First-principles data

Crystal & Case & Functional & Remark & Result \\
\hline
Ru(0001) with a (2×2) overlayer of 0.25 ML O in hcp hollow sites & tetrakis(dimethylamido)hafnium adsorbed on a full inhibitor layer of (dimethylamino)trimethylsilane (bound by SiMe3(NMe2) → SiC3H9* + C2H6N*; 1.1 per nm²), lateral cell area: 1.76 nm² & transition-state theory on r2SCAN+rVV10 & not checked against measurements; with estimated vibrations & Arrhenius activation energy of molecular desorption at 250 °C 0.91 eV; log₁₀ of the Arrhenius prefactor for desorption of the intact molecule, in s⁻¹, at 250 °C 19.1; 150 °C rate constant for desorption as the intact molecule, as log10(k/s⁻¹) 8.2; 250 °C rate constant for desorption as the intact molecule, as log10(k/s⁻¹) 10.3; 350 °C rate constant for desorption as the intact molecule, as log10(k/s⁻¹) 11.7 \\
HfO2(-111) (monoclinic, hydroxylated, terminal OH 2.3/nm², bridging OH 2.3/nm²) & MoCl5 adsorbed on a full inhibitor layer of (dimethylamino)trimethylsilane (bound by SiMe3(NMe2) + H* → SiC3H9* + C2H7N; 3.1 per nm²), less one molecule per cell,, lateral cell area: 1.31 nm² & transition-state theory on r2SCAN+rVV10 & not checked against measurements; the reference layer relaxed to a lower form; with estimated vibrations & Arrhenius activation energy of molecular desorption at 400 °C 1.32 eV; log₁₀ of the Arrhenius prefactor for desorption of the intact molecule, in s⁻¹, at 400 °C 19.1; 250 °C rate constant for desorption as the intact molecule, as log10(k/s⁻¹) 6.4; 400 °C rate constant for desorption as the intact molecule, as log10(k/s⁻¹) 9.2; 550 °C rate constant for desorption as the intact molecule, as log10(k/s⁻¹) 11.0 \\
clean W(110) & (cyclopentadienyl)tris(dimethylamido)hafnium adsorbed on a full inhibitor layer of aniline (bound by aniline → C6H6N* + ½ H2; 2.7 per nm²), less one molecule per cell,, lateral cell area: 1.48 nm² & transition-state theory on rev-vdW-DF2//r2SCAN+rVV10 & not checked against measurements; its electronic state is in doubt; with estimated vibrations & Arrhenius activation energy of molecular desorption at 250 °C 0.90 eV; 150 °C rate constant for desorption as the intact molecule, as log10(k/s⁻¹) 8.4; 250 °C rate constant for desorption as the intact molecule, as log10(k/s⁻¹) 10.4; 350 °C rate constant for desorption as the intact molecule, as log10(k/s⁻¹) 11.8 \\
OH-terminated hexagonal La2O3(0001) at a coverage of 10.0 OH nm⁻² & bis(ethylcyclopentadienyl)ruthenium adsorbed, lateral cell area: 1.20 nm² & transition-state theory on HSE06-D3(BJ)//r2SCAN+rVV10 & not checked against measurements; the slab has a lower form; the surface has many forms, and lower ones may exist & Arrhenius activation energy of molecular desorption at 250 °C 1.13 eV; 150 °C rate constant for desorption as the intact molecule, as log10(k/s⁻¹) 4.2; 250 °C rate constant for desorption as the intact molecule, as log10(k/s⁻¹) 6.8; 350 °C rate constant for desorption as the intact molecule, as log10(k/s⁻¹) 8.5; 450 °C rate constant for desorption as the intact molecule, as log10(k/s⁻¹) 9.8 \\